Calculated properties

At the PW91 level, zincblende ZnSe ((001) in-plane biaxial strain of -3%) shows a calculated minimum direct band gap of 1.330 eV. In the lab, unstrained ZnSe (F-43m) shows a band gap of 2.7 eV (bulk).

At the PBE level, Pt2RuNiSi4 (#6) (pressurized to 12 GPa) shows a unit cell dimension a of 5.468 Å, a unit-cell parameter b of 3.212 Å, a c lattice constant of 6.102 Å, a volumetric mass density of 10.26 g cm⁻³ and a mean NN distance of 2.366 Å.

At the PBE+D3 level, ordered In0.5Al0.5N (#156) (under uniaxial strain of +1% in the [0001] direction) shows a calculated E_g of 0.8 eV. Experimentally, In0.5Al0.5N (alloy, wurtzite, P63mc) has an optical gap of 2.56 eV (film, sputtered on sapphire, degenerate n-type 10^20-10^21 cm-3, Burstein-Moss shifted).

According to PBE+D3, B2NSb (Cmm2) (remark: doubtful: it includes the strain energy of another functional's geometry) has a formation enthalpy of 0.6 eV atom⁻¹.

At the PBE+D3(BJ) level, CdI2-type HfSe2 (+0.75% shear, axes [11-20] and [0001]) shows a strain energy of 0.059 meV/atom and a stress in shear of 0.110 GPa.

At the PBE level, HfTiGe2Si2 (#22) ((001) in-plane biaxial strain of +1.2%) shows a density of states N(E) averaged over approximately E_F ± 0.2 eV of 0.362 states/eV per atom, a strain energy of 3.215 meV/atom and an average in-plane normal stress (+ tensile, − compressive) of 2.744 GPa.

According to RPBE, ordered Mg0.25Zn0.75O (#156) ((0001) in-plane biaxial strain of -1.2%) (remark: doubtful: the differences between the cells may be largely numerical noise or rounding) has a CBM effective mass of 0.24 m_0.

At the LDA level, TiMoS2Se2 (#156) (+1.5% axial strain along [11-20] at fixed cross-section) shows a strain energy of 2.215 meV/atom and a σ (uniaxial, tension positive) of 2.564 GPa.

According to PBEsol, Pb2TiMoO6 (#123) has a calculated E_g of 0.0 eV.

According to PET-OMat-S (machine-learned potential), Mn3Co3Pt2 (P4mm) (remark: not the ground state) has a stiffness matrix element C44 of 100.9 GPa.

At the LDA level, ZrCuSi2 (#129) ((001)-plane biaxial strain: -3%, cell clamped out of plane) shows a calculated E_g of 0.0 eV.

At the PET-OMAD-S+D3(BJ) (machine-learned potential) level, clinocervantite (SbO2) (under uniaxial strain of -3% in the [100] direction) shows a lowest optical-branch frequency at the BZ center (negative for an imaginary mode) of 86.91 cm⁻¹.

At the PBEsol level, Li7Ag2N3 (#166) (+3.6% shear, axes [1-100] and [0001]) shows a calculated minimum direct band gap of 1.219 eV.

According to LDA, Sc3TiN4 (#221) ((110) in-plane biaxial strain of +1.5%) has a calculated E_g of 0.0 eV.

At the PBE level, Al5N2PAs2 (#160) (under uniaxial strain of -2.4% in the [0001] direction) shows a unit cell dimension a of 3.665 Å, a c lattice constant of 44.35 Å, a volumetric mass density of 3.319 g cm⁻³, a mean NN distance of 2.129 Å, a shortest As nearest-neighbour distance of 2.344 Å and a first-shell As bond distance (max.) of 2.414 Å.

At the LDA level, Sr2HfTiO6 (#38) shows a CBM effective mass of 2.01 m_0.

According to PBEsol, SrLaGaO4 (#107) ((100) in-plane biaxial strain of -0.5%) has a calculated minimum direct band gap of 3.498 eV.

According to MACE-MPA-0+D3(BJ) (machine-learned potential), ordered Hf0.25Zr0.75O2 (#6) ((001) in-plane biaxial strain of +2.4%) has a strain energy of 10.78 meV/atom and an average in-plane normal stress (+ tensile, − compressive) of 5.769 GPa.

According to B3LYP, rocksalt PbTe has a calculated minimum direct band gap of 1.769 eV. In experiments on PbTe (Fm-3m), the smallest direct gap is 0.32 eV (rocksalt, 300 K, direct).

At the PBE level, K2MnPI (#46) (remark: not the ground state) shows a net spin moment of 1.0 μB per atom.

According to PET-MAD-S 1.6 (machine-learned potential), PbSi4C5 (#160) ((0001) in-plane biaxial strain of -1.2%) has an average volume per atom of 12 Å3/atom.

At the PBEsol level, ordered Ge0.5Si0.5O2 (#65) (pressurized to 1.5 GPa) shows a calculated minimum direct band gap of 3.116 eV.

According to PBE, HfZrO4 (Pc) (+1% biaxial strain in the (100) plane) has an average volume per atom of 12 Å3/atom.

At the SevenNet-l3i5 (machine-learned potential) level, InGaBiCl (#186) (remark: doubtful: it includes the strain energy of another functional's geometry) shows a formation enthalpy of -0.2 eV atom⁻¹.

According to SCAN, ordered HgS0.5Se0.5 (#160) has a calculated E_g of 0.0 eV.

At the LDA level, Ca4PSbO (#107) shows a hole effective mass (harmonic mean over directions) of 0.324 m_0.

At the PBE level, Fe6CoNi (P4/mmm) (on the lattice of Fe6PtNi) shows a net spin moment of 2.3 μB per atom.

According to PBEsol, TaMo (Pm-3m) has an incompressibility of 249 GPa.

At the PBEsol level, TaNbO5 (#31) ((001) in-plane biaxial strain of -1.5%) shows an average volume per atom of 14 Å3/atom.

At the PBEsol level, ordered In0.5Al0.5Sb (#122) ((001)-plane biaxial strain: +3%, cell clamped out of plane) shows a mean NN distance of 2.763 Å, a shortest Al nearest-neighbour distance of 2.726 Å and a first-shell Al bond distance (max.) of 2.726 Å.

According to PBEsol, SnGe4Si7 (#8) has a Debye temperature (elastic) of 429.2 K.

According to PBE, InN (F-43m) (+3% uniaxial strain along [110], other dimensions held) has a lowest optical-branch frequency at the BZ center (negative for an imaginary mode) of 409.1 cm⁻¹.